DFT results

GGA-PBEsol gives NaLiFe2F6 (Amm2) (-2% uniaxial strain along [001]) a largest spin moment on one atom of 3.418 μB, an energy relative to the unstrained cell of 1.019 meV/atom and a uniaxial stress, positive in tension of -1.502 GPa. r²SCAN predicts that tetragonal HfAl2SrO6 (I-42m) has an electron effective mass of 1.12 m_e. GGA-PBEsol gives rhombohedral ordered NiGe0.25Si0.75 (R3) (ε_biax = +1% in the (0001) plane) a volume of 11.7 Å³/atom. r²SCAN predicts that orthorhombic CdSeO4 (Cmcm) (+2.25% uniaxial strain parallel to [100]) has a computed band gap of 2.63 eV. WC gives NaCl-type HfC (+1% biaxial strain in (110), no Poisson relaxation) a density of states within about 0.2 eV of the Fermi level of 0.145 states/eV per atom. In the lab, MnPd (P4/mmm) shows an ordered moment of 4.4 μB (for Mn, neutron diffraction). GGA-PBEsol predicts that B2 MnPd (remark: not the ground state) has a density of states within about 0.2 eV of the Fermi level of 0.585 states/eV per atom, a spin polarisation near the Fermi level of -55.25 %, an elastic constant C11 of 147.1 GPa, an elastic constant C12 of 156.5 GPa, an elastic constant C44 of 93.44 GPa and a largest spin moment on one atom of 3.871 μB. LDA gives GaLu3O6 (R3) a computed band gap of 3.69 eV. LDA predicts that orthorhombic Na2GeO3 (Cmc2_1) (in the Na2SiO3 lattice) has a computed band gap of 3.20 eV.